Within r²SCAN molecular dynamics, the recoil ejection of Hf from the surface of hydroxylated m-HfO₂(001), 7.6 OH nm⁻² in bridging sites (kick along the outward normal to the Hf atom, which has 6 Hf-O bonds to the surface and lies 1.70 Å below the highest atom, 1.06 nm² cell at 0 K, one trajectory after a recoil of 12.63 eV, the departing fragment being the kicked atoms with any ligands that hung on them, less any that have broken away) (remark: may be off, as the trajectory didn't conserve energy well) is found to have a force pulling the departing fragment back (at 199.25 fs) of 1.50 eV/Å, a force pulling the departing fragment back (at 249.91 fs) of 3.56 eV/Å, a force pulling the departing fragment back (at 318.91 fs) of -3.45 eV/Å, a force pulling the departing fragment back (at 383.41 fs) of -0.76 eV/Å, a force pulling the departing fragment back (at 449.41 fs) of 1.54 eV/Å and a force pulling the departing fragment back (at 528.91 fs) of -0.76 eV/Å.